Simulation summary

Compound, Space group, System, Method, Remark, Result
c-Si, -, "complex formed by substitutional N and substitutional N (N_Si–N_Si), ground-state configuration in each charge state", DD-r2SCAN, -, "relaxation volume (charge 0) -39.7 Å³; slope of the formation energy with tensile biaxial strain in the (001) plane (charge 0) 310 meV/%; slope of the formation energy with tensile strain under uniaxial stress along [110] (charge 0, minimum over orientations) 28 meV/%; slope of the formation energy with tensile strain under uniaxial stress along [110] (charge 0, maximum over orientations) 263 meV/%"
monoclinic HfO2, No. 14, "Ru at an interstitial site (Ru_i), ground-state configuration in each charge state", hybrid DFT (HSE06), the spin is unsure; not checked against measurements, "relaxation volume (charge +2, Fermi level at the valence band top) 9.6 Å³; relaxation volume (charge +2, Fermi level at the conduction band bottom) 9.7 Å³"
3C-SiC, F-43m, "Ga on Si's site, in its lowest form at each charge", DFT (r2SCAN), not checked against measurements, "relaxation volume (charge -1, Fermi level at the valence band top) 4.4 Å³; relaxation volume (charge -1, Fermi level at the conduction band bottom) 4.9 Å³; slope of the formation energy with tensile biaxial strain in the (001) plane (charge -1, Fermi level at the valence band top) -85 meV/%; slope of the formation energy with tensile strain under uniaxial stress along [110] (charge -1, Fermi level at the valence band top) -45 meV/%"
wurtzite AlN, No. 186, "As at the N position (As_N), ground-state configuration in each charge state", hybrid DFT (HSE06), not checked against measurements, relaxation volume (charge 0) 17.7 Å³; slope of the formation energy with tensile biaxial strain in the (001) plane (charge 0) -347 meV/%; slope of the formation energy with tensile strain under uniaxial stress along [100] (charge 0) -123 meV/%
wurtzite GaN, P63mc, "F on N's site next to interstitial F, in its lowest form at each charge", DFT (r2SCAN), not checked against measurements, "relaxation volume (charge +1, Fermi level at the valence band top) 13.2 Å³; relaxation volume (charge +1, Fermi level at the conduction band bottom) 18.9 Å³; slope of the formation energy with tensile biaxial strain in the (001) plane (charge +1, Fermi level at the valence band top) -301 meV/%; slope of the formation energy with tensile strain under uniaxial stress along [100] (charge +1, Fermi level at the valence band top, minimum over orientations) -139 meV/%; slope of the formation energy with tensile strain under uniaxial stress along [100] (charge +1, Fermi level at the valence band top, maximum over orientations) -81 meV/%"
rock salt MgO, -, "complex formed by B at the Mg position and H at an interstitial site (B_Mg–H_i), ground-state configuration in each charge state", hybrid DFT (HSE06), not checked against measurements, "relaxation volume (charge 0) 4.5 Å³; slope of the formation energy with tensile biaxial strain in the (001) plane (charge 0) -64 meV/%; slope of the formation energy with tensile strain under uniaxial stress along [110] (charge 0, minimum over orientations) -67 meV/%; slope of the formation energy with tensile strain under uniaxial stress along [110] (charge 0, maximum over orientations) 6 meV/%"
α-quartz SiO2, P3221, "interstitial Ir, in its lowest form at each charge", DD-r2SCAN, not checked against measurements, "relaxation volume (charge +1, Fermi level at the valence band top) 22.6 Å³; relaxation volume (charge +1, Fermi level at the conduction band bottom) 43.3 Å³"
β-Ga2O3, C2/m, "interstitial Au, in the lowest form on its migration path", DFT (r2SCAN), not checked against measurements, "relaxation volume (charge +1, Fermi level at the valence band top) 19.1 Å³; relaxation volume (charge +1, Fermi level at the conduction band bottom) 26.3 Å³"